Q: What does PET-MAD-S 1.6+D3(BJ) (machine-learned potential) give for WSSe (P-3m1)?
A: The V/N is 19.3 A^3/atom.

Q: What does PET-MAD-S 1.6 (machine-learned potential) give for an antimony atom occupying a sulfur lattice site in Pt2SSe3 (P3m1) (1 in every 4 substituted) (remark: doubtful: it includes the strain energy of another functional's geometry)?
A: The energy of substitution is -0.10 eV.

Q: What does GGA-PBEsol give for a (100)-oriented surface of TaMo2 (Fmmm) (4.8 Å thick film)?
A: The E_surf is 3.61 J m⁻².

Q: What does LDA give for a scandium atom occupying a zirconium lattice site in ZrMo2 (I41/amd) (doped with 25% scandium and biaxially strained by -0.8% in the (001) plane)?
A: The mean density of states in a window of roughly ±0.4 eV centred on E_F is 0.689 states/eV per atom.

Task: estimate the SCAN result for a neutral platinum antisite on the palladium site in PtPdSi2 (P21/m) (pure-element reservoirs, 32-atom supercell) (remark: doubtful: it includes the strain energy of another functional's geometry).
Answer: formation energy E_f -0.41 eV

Task: estimate the GGA-PBEsol result for the (110) surface of anatase-type ZrO2 (I41/amd) (5.7 Å film).
Answer: CBM depth below vacuum 2.77 eV
Experiment gives ZrO2 (phase not stated) an electron affinity of 2.07 eV.

Task: estimate the LAK result for GeSiN2O (Cc).
Answer: computed bandgap 4.77 eV

Task: estimate the LDA result for AlGa2BP4 (P-42m).
Answer: bulk modulus 106 GPa